DFT results

Ca2RhCuGa (Imm2), at 2 GPa / r2SCAN / minimum optical phonon frequency ω_min at the Γ point (imaginary modes negative): 105.5 cm⁻¹
PbSn8Si (I-4, no. 82) / GFN1-xTB (tight binding) / minimum optical phonon frequency ω_min at the Γ point (imaginary modes negative): 31.34 cm⁻¹
delafossite InAgO2 (R-3m, no. 166), -3% uniaxial strain parallel to [11-20] / PET-OMat-S+D3(BJ) (machine-learned potential) / minimum optical phonon frequency ω_min at the Γ point (imaginary modes negative): 76.01 cm⁻¹
MnP-type PdSi (Pnma), -2% biaxial strain in the (001) plane / r2SCAN / minimum optical phonon frequency ω_min at the Γ point (imaginary modes negative): 96.77 cm⁻¹
TeSeO6 (R-3, no. 148) / r2SCAN+D3(BJ)-ATM / minimum optical phonon frequency ω_min at the Γ point (imaginary modes negative): 234.5 cm⁻¹ / average high-frequency dielectric constant: 5.322 / long-wavelength index of refraction (isotropic average): 2.307
CuV3N (Pm-3m, no. 221), at the lattice parameters of Co3CuN / PBEsol / minimum optical phonon frequency ω_min at the Γ point (imaginary modes negative): 206.0 cm⁻¹
ordered Si0.125Ge0.875 (P-4m2, no. 115), external pressure of 4 GPa / LDA / minimum optical phonon frequency ω_min at the Γ point (imaginary modes negative): 62.44 cm⁻¹
cubic ZrMnF6 / PET-OMat-S (machine-learned potential) / minimum optical phonon frequency ω_min at the Γ point (imaginary modes negative): 22.11 cm⁻¹
Pd2Nb (Immm, no. 71), (100) biaxial strain, ε = -3% / r2SCAN / minimum optical phonon frequency ω_min at the Γ point (imaginary modes negative): 143.5 cm⁻¹
NaAlHfO4 (I-4), on the lattice of NaAlVO4 / PBEsol / minimum optical phonon frequency ω_min at the Γ point (imaginary modes negative): 154.4 cm⁻¹
Sn5C3 (I-42m) / PET-OMat-S+D3(BJ) (machine-learned potential) / minimum optical phonon frequency ω_min at the Γ point (imaginary modes negative): 71.42 cm⁻¹
B8 AlAs, +1% uniaxial strain parallel to [0001] / PBEsol / minimum optical phonon frequency ω_min at the Γ point (imaginary modes negative): 151.4 cm⁻¹
Sn2CdI6 (C2/m, no. 12), -1% uniaxial strain parallel to [100] / r2SCAN+rVV10 / minimum optical phonon frequency ω_min at the Γ point (imaginary modes negative): 20.38 cm⁻¹
VSe2 (P63/mmc, no. 194), at the lattice parameters of VS2 / HSE06+D3(BJ) / minimum optical phonon frequency ω_min at the Γ point (imaginary modes negative): 53.09 cm⁻¹
AuNi2 (I4/mmm, no. 139) / PET-OMat-S (machine-learned potential) / minimum optical phonon frequency ω_min at the Γ point (imaginary modes negative): 119.8 cm⁻¹
B1 PbSe, -3.6% uniaxial strain parallel to [111] / PBEsol / minimum optical phonon frequency ω_min at the Γ point (imaginary modes negative): 50.74 cm⁻¹
BiCa2Br (R-3m, no. 166), -1% uniaxial strain parallel to [0001] / HSE06 / minimum optical phonon frequency ω_min at the Γ point (imaginary modes negative): 31.06 cm⁻¹
GaCuIrMg (F-43m, no. 216) / HSE06 / minimum optical phonon frequency ω_min at the Γ point (imaginary modes negative): 109.5 cm⁻¹
SnCu2Te3 (Imm2, no. 44) / r2SCAN / minimum optical phonon frequency ω_min at the Γ point (imaginary modes negative): 47.71 cm⁻¹
PtIr5 (Cmmm, no. 65) / PBEsol / minimum optical phonon frequency ω_min at the Γ point (imaginary modes negative): 114.9 cm⁻¹
NbAs (I41md), +1.2% biaxial strain in the (100) plane / r2SCAN / minimum optical phonon frequency ω_min at the Γ point (imaginary modes negative): 144.5 cm⁻¹
Sb3GaS4Te2 (Cm, no. 8), at the lattice parameters of In3GaS4Te2 / r2SCAN / minimum optical phonon frequency ω_min at the Γ point (imaginary modes negative): 28.15 cm⁻¹
Al3Ga5Sb4As4 (Amm2, no. 38), +3% uniaxial strain parallel to [100] / PBEsol / minimum optical phonon frequency ω_min at the Γ point (imaginary modes negative): 48.55 cm⁻¹
Mg3CdHg2Se6 (C2/m) / PBEsol / minimum optical phonon frequency ω_min at the Γ point (imaginary modes negative): 32.27 cm⁻¹
GaMg2La3 (P-3m1, no. 164) / HSE06 / minimum optical phonon frequency ω_min at the Γ point (imaginary modes negative): 57.34 cm⁻¹
Zn2La2AsSbO2 (P4mm, no. 99) / r2SCAN / minimum optical phonon frequency ω_min at the Γ point (imaginary modes negative): 57.39 cm⁻¹
ZnPt2Fe (P4/mmm, no. 123) / HSE06 / minimum optical phonon frequency ω_min at the Γ point (imaginary modes negative): 74.46 cm⁻¹
Ni3Nb2Mg (P4/mmm, no. 123), (001) biaxial strain, ε = -0.8% / HSE06 / minimum optical phonon frequency ω_min at the Γ point (imaginary modes negative): 96.12 cm⁻¹
ordered MgSe0.25Te0.75 (R3m, no. 160), (0001) biaxial strain, ε = -2.4% / r2SCAN / minimum optical phonon frequency ω_min at the Γ point (imaginary modes negative): 30.38 cm⁻¹ / average high-frequency dielectric constant: 4.859 / long-wavelength index of refraction (isotropic average): 2.204 / optical birefringence (extraordinary minus ordinary): 0.008
HfTeSe (C2/m, no. 12), (100) biaxial strain, ε = +1.5% / rVV10 / minimum optical phonon frequency ω_min at the Γ point (imaginary modes negative): 49.90 cm⁻¹
wurtzite Si0.5Ge0.5, external pressure of 2 GPa / GFN1-xTB (tight binding) / minimum optical phonon frequency ω_min at the Γ point (imaginary modes negative): 58.58 cm⁻¹
CuNiZr4 (I422, no. 97) / MACE-MPA-0 (machine-learned potential) / minimum optical phonon frequency ω_min at the Γ point (imaginary modes negative): 73.76 cm⁻¹